Calculated properties

Bi replacing Mg in B1 magnesium oxide (net charge +3 e) was studied in hybrid DFT (HSE06), where its shortest Bi–O distance around Bi (×6) equals 2.07 Å and its force constant k of the Bi–O stretch (6 nearest O atoms) equals 12.2 eV/Å².